First-principles data

Compound, Case, Theory, Remark, Result
Pt(111)/wz-AlN(0001)/Pt(111) heterostructure under short-circuit conditions, "8 cation planes thick, fcc Pt strained to fit the film, abrupt single-domain model, with 1 N added for each outermost cation at its top interface, polarized away from the top interface", PBEsol on r2SCAN+rVV10 geometries, not checked against measurements; an electrode reconstructed, out-of-plane internal field E_int in the film (positive if parallel to the polarization) -2.8 MV/cm
silicon (100) surface in the 2×1 reconstruction with one hydrogen atom bonded to each dimer atom, "C atom (in C8H18N2Ni; bonded to 3 H and C; C-C 1.50 Å) of the adsorbed product of the step Si-H* + Ni(iPr-amd)2 → Si-Ni(iPr-amd)* + HiPr-amd (iPr-amd = N,N'-diisopropylacetamidinato), surface coverage 0.85 nm⁻²", PBEsol ΔSCF on r2SCAN+rVV10 geometries, not checked against measurements; the product may have lower forms, C 1s BE shift from C with 4 bonded H neighbors in CH4 vapor -0.39 eV
amorphous In-Ga-Zn-O (In:Ga:Zn = 3:2:1), "O atom (bonded to 2 Ga and 1 Zn; 3.90 Å from the defect) at an O vacancy (charge 0; the missing O was bonded to 3 In; nearest metals In at 1.7 Å, In at 2.0 Å, In at 2.3 Å, Ga at 3.0 Å and Ga at 3.5 Å)", HSE06 on r2SCAN geometries, such values missed their lab check; a learned potential made the glass, ¹⁷O NMR quadrupolar coupling parameter C_Q 5.19 MHz
amorphous Ga-Zn oxide (Ga:Zn = 1:2), "Zn atom (bonded to 4 O; to 3 O without the defect; 2.74 Å from the defect) at interstitial H (charge -1; as a hydroxyl; nearest metals Ga at 2.4 Å, Zn at 2.4 Å, Zn at 2.5 Å, Zn at 2.6 Å and Zn at 2.7 Å)", HSE06 on r2SCAN geometries, "such values missed their lab check; a learned potential made the glass; metals trap two of the electrons, and in HSE06 such forms are almost never as stable as charge +1", C_Q(⁶⁷Zn) -29.2 MHz